Simulation summary

## LuTeH (P-6m2, No. 187), (11-20) surface plane, 9.6 Å film
HISS results
remark: doubtful: it includes the strain energy of another functional's geometry
γ_surf: 0.78 J/m2

## Hf2FePtSb2 (I-42d), (110) surface, 6.6 Å film
vdW-DF-cx results
WF: 3.95 eV

## bcc Ta
MN12-L results
R(589 nm): 43.85 %
refractive index n (λ = 589 nm): 1.781
optical extinction coefficient at a wavelength of 589 nm: 2.226
refractive index n (λ = 193 nm): 1.222
optical extinction coefficient at a wavelength of 193 nm: 3.401
experiment: refractive index = 2.05 (at 579 nm)

## Cr-Al compound CrAl (P4/nmm, No. 129)
PET-OMat-S (machine-learned potential) results
cell volume per atom: 13.1 Å³/atom

## Pd2SeS3 (P21, No. 4), (100) surface plane, 17.3 Å film
MS-PBEl results
ionization potential: 4.70 eV

## La-Hf-Ir compound LaHf2Ir2 (I4/mmm, No. 139), iridium-site platinum, 10% Pt
optPBE-vdW results
D(E) averaged from about 0.4 eV below to about 0.4 eV above E_F: 0.792 states/eV per atom

## gadolinium oxide (Gd2O3), (11-20)-oriented slab, about 7 Å thick
r2SCAN meta-GGA results
magnetic moment per atom: 2.80 μB/atom

## Cd4SeSTe2 (I-4, No. 82)
HSE06 hybrid DFT results
theoretical energy band gap: 1.53 eV

## W-Mo compound WMo7 (R-3m, No. 166), molybdenum-site niobium (site 1 of 3), 1 in 28
r2SCAN+rVV10 results
substitution energy: -0.41 eV

## Ag-Al compound AgAl (Pmmn, No. 59), (001) surface plane, 4.7 Å film
DFT (PBEsol) results
remark: doubtful
D(E) averaged from about 0.2 eV below to about 0.2 eV above E_F: 0.446 states/eV per atom

## In2TaNbO8 (C2)
DFT (PBEsol) results
ΔH_f: -2.36 eV atom⁻¹

## Li2Ta2Se3S (P3m1, No. 156)
r2SCAN+D3(BJ) results
theoretical largest eigenvalue gap in the neighborhood of the Fermi level: 0.807 eV
theoretical electronic gap between occupied and empty levels: 0.807 eV

## Mn-Fe-Co-Pd compound MnFeCo3Pd3 (C2/m, No. 12)
r2SCAN meta-GGA results
magnetic moment per atom: 1.75 μB/atom

## manganese sulfide (MnS2) (R-3m, No. 166), isolated sheet, 2 layers
rev-vdW-DF2 results
energy of cleavage: 0.37 J/m2

## silver copper oxide (AgCu2O4) (C2/c, No. 15), oxygen-site fluorine, 1 in 16
HSE06 hybrid DFT results
substitution energy: -1.62 eV

## Li2MoOF5 (Cm, No. 8)
DFT (PBEsol) results
maximum site-projected spin moment: 0.510 Bohr magnetons

## HfW2O8 (P-3m1), sheet, 3 layers
PET-OMat-S+D3(BJ) (machine-learned potential) results
energy of cleavage: 0.42 J/m2

## tetragonal FeSi2
SG4 results
D(E) averaged from about 0.2 eV below to about 0.2 eV above E_F: 0.398 states/eV per atom
Fermi-surface average of v_F: 2.336 10⁵ m/s

## Fe-Co-Ni compound FeCo2Ni2 (I4mm, No. 107), nickel-site gold (next to 4 Fe and 8 Ni), 10% Au
DFT (PBEsol) results
D(E) averaged from about 0.4 eV below to about 0.4 eV above E_F: 1.074 states/eV per atom
spin polarization near the Fermi level: -45.51 %
M_tot per cell: 33.99 Bohr magnetons
maximum site-projected spin moment: 2.567 Bohr magnetons

## Al4N2PSb (Amm2, No. 38)
DFT (PBEsol) results
cell volume per atom: 16.0 Å³/atom

## Ir-Pt-Ni-Al compound Ir2PtNiAl4 (P4mm, No. 99), (110) surface plane, 6.2 Å film
DFT (PBEsol) results
D(E) averaged from about 0.2 eV below to about 0.2 eV above E_F: 0.530 states/eV per atom

## Zr8CuNiGa2 (P422)
PET-OMat-S (machine-learned potential) results
ΔH_f: -0.32 eV atom⁻¹

## Ti-Co-Al compound TiCo2Al2 (R3m, No. 160), (11-20) surface plane, 8.2 Å film
BLYP results
remark: doubtful: the cells may differ in a second way, such as a distortion that only some of them made, so their differences needn't come from the stated change
D(E) averaged from about 0.2 eV below to about 0.2 eV above E_F: 0.990 states/eV per atom
spin polarization near the Fermi level: -10.27 %
maximum site-projected spin moment: 0.868 Bohr magnetons

## titanium platinum silicide (Ti2PtSi2) (P4/mbm, No. 127)
HSE12s results
theoretical energy band gap: 0.00 eV